DFT results

[optB88-vdW//rev-vdW-DF2] Si2H6(ads) → SiH3SiH2(ads) + H(ads) on Si-terminated C54-phase TiSi2(111) (remark: not checked against measurements): reaction energy for separately adsorbed reactants and products = -0.34 eV
[rev-vdW-DF2//r2SCAN+rVV10] clean Mo(110) surface, reaction AlEt3 → C6H14Al* + H* (by C-H scission; AlEt3 = triethylaluminium) at a full inhibitor layer of butanethiol (bound by BuSH → C4H9S* + ½ H2; 5.9 per nm²), less one molecule per cell,, 1.54 nm² cell (remark: not checked against measurements; the inhibitors move aside, over an unknown barrier): ΔE_rxn (separated reactants → adsorbed products) = 0.87 eV
[rev-vdW-DF2//r2SCAN+rVV10] clean Ru(0001) surface, reaction [C2H3O2]* + HfCl4 → Cl* + [C2H3O2]HfCl3* at a full inhibitor layer of acetic acid (bound by AcOH → C2H3O2* + ½ H2; 7.6 per nm²), 1.57 nm² cell (remark: not checked against measurements; a chelated product may be lower; a product has no bond to the surface, and might desorb): ΔE_rxn (separated reactants → adsorbed products) = -0.74 eV
[optB88-vdW//r2SCAN+rVV10] adsorbate-free (111) surface of CoSi2 whose outermost trilayer is Si-Co-Si, reaction H2 → H* + H*, 1.10 nm² cell (remark: not checked against measurements): ΔE_rxn (separated reactants → adsorbed products) = -0.47 eV
[r2SCAN+rVV10//rev-vdW-DF2] reaction C2* → 2 C* on Al-terminated γ-TiAl(110) (remark: not checked against measurements; the slab's lower magnetic state isn't used): reaction energy for separately adsorbed reactants and products = -0.57 eV
[r2SCAN+rVV10//rev-vdW-DF2] cyclo[C(CH2CH3)(SiCl)CHCHCHCH](ad) → C2H5C5H4(ad) + SiCl(ad) on NiSi(111) (Ni/Si termination) (remark: not checked against measurements; the surface itself rearranges): reaction energy for separately adsorbed reactants and products = -1.11 eV
[r2SCAN+rVV10//rev-vdW-DF2] the reaction SiI3CH3* → CH3* + SiI3* on Cu(111) (remark: not checked against measurements): reaction energy for separately adsorbed reactants and products = -0.27 eV
[rev-vdW-DF2//r2SCAN+rVV10] bare Si(100) slab with buckled Si–Si dimers in p(2×2) periodicity, reaction GeCl4 → GeCl3* + Cl*, 1.18 nm² cell (remark: not checked against measurements): ΔE_rxn (separated reactants → adsorbed products) = -3.09 eV
[optB88-vdW//r2SCAN+rVV10] methyl-functionalized amorphous SiO2 (model of SiOCH) with 2.8 Si-CH3/nm² and 1.4 OH/nm², reaction O-H* + Ru(cymene)(chd) → O-Ru(cymene)(chd·H)* (Ru(cymene)(chd) = (1,3-cyclohexadiene)(p-cymene)ruthenium) at a full inhibitor layer of bis(dimethylamino)dimethylsilane (bound by SiMe2(NMe2)2 + H* → SiC4H12N* + C2H7N; 0.7 per nm²), 1.45 nm² cell (remark: not checked against measurements; one patch of a glass that a learned potential made; the slab may have a lower form): ΔE_rxn (separated reactants → adsorbed products) = -0.87 eV
[PBE0-D3(BJ) on r2SCAN+rVV10 geometries] CH2-bridged OSG (SiCOH) with CH2 at 25% of the bridging sites (modeled as Si32C16O48H32), reaction Si-C + HCl → Si-Cl + H-C of one molecule with one Si-C bond, at one 1.84 Å bond picked as typical, with the attacked Si bonded to 3 O and 1 C, and the leaving C to 2 H and 2 Si at angles of 105°, 106° and 132° to the bond (remark: the same calculation in r2SCAN+rVV10 missed its lab check on reaction energies; the glass is a bond-switching model): ΔE_rxn (vs. free molecule + empty glass, negative = favourable) = 0.50 eV
[rev-vdW-DF2] β-Mo2N(001) surface reaction Mo(NH)F6(ad) + H(ad) → Mo(NH)F5(ad) + HF(ad) (Mo/N termination) (remark: this method puts whole depositions too far uphill): reaction energy for separately adsorbed reactants and products = 0.05 eV
[HSE06-D3(BJ)//r2SCAN+rVV10] a-HfO2 with a surface OH coverage of 6.7 per nm², reaction O-H* + Hf(NMe2)4 → O-Hf(NMe2)3* + HNMe2 (Hf(NMe2)4 = tetrakis(dimethylamido)hafnium) at a full inhibitor layer of CF3COOH (bound by CF3COOH + OH* → C2O2F3* + H2O; 4.2 per nm²), less one molecule per cell,, 1.19 nm² cell (remark: not checked against measurements; one patch of a glass that a learned potential made): ΔE_rxn (separated reactants → adsorbed products) = -0.77 eV, energy of the separated products relative to the separated reactants = -0.51 eV